DFT results

rhombohedral Mn₂MgCsI₈ (R3̄, no. 148) by r²SCAN+U+rVV10 => E_form -0.95 eV atom⁻¹
ScInO2Cl2 (Pmm2) by r²SCAN+rVV10 => E_form -2.49 eV atom⁻¹
monoclinic AlAu₄Ge (C2/c, no. 15) by DFT-r2SCAN => E_form -0.05 eV atom⁻¹
trigonal BaHfP₂O₈ (P3̄, no. 147) by DFT-r2SCAN => E_form -3.10 eV atom⁻¹
monoclinic Ac₂CeK₃S₆ (C2/m, no. 12) by r²SCAN+rVV10 => E_form -2.17 eV atom⁻¹
tetragonal GaPd₇P₂ (I4/mmm, no. 139) by DFT-r2SCAN => E_form -0.53 eV atom⁻¹
orthorhombic SnPtMg (Pnma, no. 62) by DFT-r2SCAN => E_form -0.64 eV atom⁻¹
tetragonal ZnAu₄Cu₂ (I4/mmm, no. 139) by DFT-r2SCAN => E_form -0.07 eV atom⁻¹
BaAgAlF6 (P312) by DFT-r2SCAN => E_form -3.36 eV atom⁻¹
rhombohedral Mo₆LiS₈ (R3̄, no. 148) by DFT-r2SCAN => E_form -0.88 eV atom⁻¹
monoclinic MoTa₄Se₁₀ (Cm, no. 8) by r²SCAN+rVV10 => E_form -0.90 eV atom⁻¹
cubic PuTlK₂O₆ (Fm3̄m, no. 225) by DFT-r2SCAN => E_form -1.92 eV atom⁻¹
monoclinic CoNiBi₂O₆ (P2₁/c, no. 14) by r²SCAN+U => E_form -1.21 eV atom⁻¹
orthorhombic Mo₃W₄Nb (Pmmm, no. 47) by DFT-r2SCAN => E_form -0.03 eV atom⁻¹
monoclinic Cu₃NiCa₃ (C2/m, no. 12) by DFT-r2SCAN => E_form -0.08 eV atom⁻¹
rhombohedral Ir₃CrY₂ (R3̄m, no. 166) by DFT-r2SCAN => E_form -0.74 eV atom⁻¹
Rh5Zn2Sn (I4/mmm) by DFT-r2SCAN => E_form -0.34 eV atom⁻¹
orthorhombic SnAu₃Ca₂ (Pmm2, no. 25) by DFT-r2SCAN => E_form -0.75 eV atom⁻¹
NH6AsO4 (I-42d) by DFT-r2SCAN => E_form -0.93 eV atom⁻¹; vs expt.: formation enthalpy = -251.47 kcal/mol, or -0.90873 eV/atom (298 K)
orthorhombic C₁₀H₁₀Cl₄N₆Zn (Cmc2₁, no. 36) by r²SCAN+rVV10 => E_form -0.26 eV atom⁻¹
triclinic Cu₅AgBr₁₂ (P1̄, no. 2) by r²SCAN+U+rVV10 => E_form -0.42 eV atom⁻¹
orthorhombic Al₄ZrSc₃ (Pmma, no. 51) by DFT-r2SCAN => E_form -0.46 eV atom⁻¹
tetragonal ZnPdSc (I4mm, no. 107) by DFT-r2SCAN => E_form -0.71 eV atom⁻¹
cubic SnK₈P₄ (Fd3̄m, no. 227) by r²SCAN+rVV10 => E_form -0.48 eV atom⁻¹
orthorhombic BiGa₂Y₆ (Immm, no. 71) by DFT-r2SCAN => E_form -0.57 eV atom⁻¹
FrZn2F6 (P-31m) by DFT-r2SCAN => E_form -2.40 eV atom⁻¹
ZnAlON (Pmc21) by DFT-r2SCAN => E_form -1.70 eV atom⁻¹
CrFeB (Ima2) by DFT-r2SCAN => E_form -0.17 eV atom⁻¹
CaPa(PO4)2 (P-1) by DFT-r2SCAN => E_form -3.10 eV atom⁻¹
Sr3PtSn3 (C2/m) by DFT-r2SCAN => E_form -0.84 eV atom⁻¹
hexagonal Zn₁₀Au₃Ag₃ (P6̄2m, no. 189) by DFT-r2SCAN => E_form -0.06 eV atom⁻¹
monoclinic PuCu₂Ag₃O₆ (C2/m, no. 12) by r²SCAN+U => E_form -1.21 eV atom⁻¹